DFT results

When Sn incorporated on the As sublattice (next to 4 Al) in InGaAl4As6 (P2, No. 3) (1 in 12) is calculated with r2SCAN meta-GGA, the cell length a is 5.757 Å, the unit-cell edge length b is 5.762 Å, the cell length c is 9.232 Å, the average distance from the impurity site to the 4 nearest atoms is 2.628 Å and the ΔV/V (per-atom volumes) is 2.413 %.